Computed values

NbMo4PtAl2 in Pm by r²SCAN+D3(BJ) -> density of states within about 0.4 eV of the Fermi level 0.603 states/eV per atom